Calculated properties

PtCu<sub>3</sub>Al<sub>4</sub> [Im-3m] by EAM (force field) => atomic volume 13.6 Å³ per atom
Sr2CuO2BrI [I4mm] by DFT (r2SCAN) => atomic volume 22.2 Å³ per atom
In<sub>2</sub>Se<sub>5</sub> [I4/m] by DFT (r2SCAN) => atomic volume 28.1 Å³ per atom
RbCO [Fmmm] by hybrid DFT (HSE06) => atomic volume 19.0 Å³ per atom
CuCd<sub>2</sub>GaTe<sub>4</sub> [I-42m] by PET-OMat-S (machine-learned potential) => atomic volume 32.1 Å³ per atom
Tl<sub>2</sub>HfCl<sub>4</sub>I<sub>2</sub> [C2/m] by DFT (r2SCAN) => atomic volume 33.0 Å³ per atom
Ta2SbO7F [Cmmm] by DFT (r2SCAN) => atomic volume 12.0 Å³ per atom
HgZn<sub>4</sub>Se<sub>2</sub>Te<sub>3</sub> [R3m] by hybrid DFT (HSE06) => atomic volume 27.8 Å³ per atom
Ta4WMo [P4/mmm] by DFT (r2SCAN) => atomic volume 17.2 Å³ per atom
W<sub>4</sub>NbMoGe<sub>4</sub>Si<sub>8</sub> [Amm2] by DFT (r2SCAN) => atomic volume 14.1 Å³ per atom
Ir<sub>2</sub>Co<sub>3</sub>Rh [Pmm2] by DFT-PBEsol => atomic volume 12.2 Å³ per atom
Mg<sub>4</sub>Ag<sub>2</sub>Au<sub>4</sub>InHg [P2/m] by DFT-PBEsol => atomic volume 17.9 Å³ per atom